First-principles data

1. TiN(111), with a full layer of O in the places of the next N, and H on one O in three, carrying the product of O-H* + MoO2Br2 → O-MoO2Br* + HBr, H2 adsorbed, 0.93 nm² cell: optB88-vdW//r2SCAN+rVV10 (remark: not checked against measurements; the reference surface relaxed to a lower form) adsorption energy for molecular (undissociated) adsorption, negative if favourable -0.10 eV
2. bare amorphous HfO2, reaction Ru(tmm)(CO)3 → Ru(tmm)(CO)2* + CO (Ru(tmm)(CO)3 = tricarbonyl(trimethylenemethane)ruthenium), 1.19 nm² cell, gas at 10 Pa: transition-state theory on r2SCAN+rVV10 (remark: this method missed its lab check on sticking probabilities; one patch of a glass that a learned potential made) log kb (base 10, backward reaction, s⁻¹) at 250 °C 5.2, log10 of the fraction of impinging molecules that react at 250 °C -7.0